DFT results

formula  space group  method  remark  highest zone-center phonon [cm-1]
Ti2CuAl  Pmmm  EAM (force field)  doubtful: it relaxed to a cell whose proportions differ from the given one's by over 8%; without LO-TO splitting  299